DFT results

Compound	Case	Theory	Remark	Passivation reaction energy (negative if exothermic) exchanging atoms with black P and Ge (Fermi level at mid-gap of Ge) [eV]
Ge dangling bond (backed by three O) with P in place of the Ge near the interface of nitrided GeO2 on Ge(001)	5.1 Å into the a-GeO2 from interface 1	HISS	one site in one model; not checked against measurements	-1.86
Ge dangling bond (backed by two Ge and one O) with P in place of the Ge near the interface of Al2O3 on Ge(001)	bottom interface Ge(001)/Al2O3, no. 2, 0.2 Å on the Ge side	r²SCAN	one site in one model; not checked against measurements	-0.30